Calculations on MgPtPd2 [P4/mmm, #123] (-1% biaxial strain in the (001) plane) with vdW-DF-cx yield a softest optical mode frequency at q = 0 (negative if unstable) of 128.8 cm-1.
With HSE12, we obtain for YZnGa [P63mc, #186] (at 8 GPa) a softest optical mode frequency at q = 0 (negative if unstable) of 132.2 cm-1.
With DFT (PBEsol), we obtain for Au2InAlS2Se2 [C2, #5] a softest optical mode frequency at q = 0 (negative if unstable) of 19.12 cm-1, a mean electronic dielectric constant ε_∞ of 8.555 and a n_∞ (orientational average) of 2.925.
With r2SCAN meta-GGA, we obtain for Ga3PSb2 [P3m1, #156] a softest optical mode frequency at q = 0 (negative if unstable) of 44.38 cm-1.
Calculations on Ba2AuP [R3m] with optB88-vdW yield a softest optical mode frequency at q = 0 (negative if unstable) of 60.34 cm-1.
With r2SCAN meta-GGA, we obtain for gamma′-trinickel aluminide [Pm-3m, #221] (+1% uniaxial strain along [001]) a softest optical mode frequency at q = 0 (negative if unstable) of 216.2 cm-1.
With r2SCAN meta-GGA, we obtain for YBiV2O8 [I-4m2, #119] a softest optical mode frequency at q = 0 (negative if unstable) of 81.72 cm-1, a mean electronic dielectric constant ε_∞ of 4.658, a n_∞ (orientational average) of 2.158 and a signed birefringence (n_ε − n_ω) of 0.253.
Calculations on In3B2As5 [Imm2, #44] with PET-OMat-S+D3(BJ) (machine-learned potential) yield a softest optical mode frequency at q = 0 (negative if unstable) of 34.16 cm-1.